When In3GaP2As2 (Fmm2) is calculated with PBE+D3(BJ) (remark: doubtful: it includes the strain energy of another functional's geometry), the energy of mixing ΔE_mix (reference states: In₂PAs and Ga₂PAs, both in space group P4̄m2) is 7.349 meV per atom.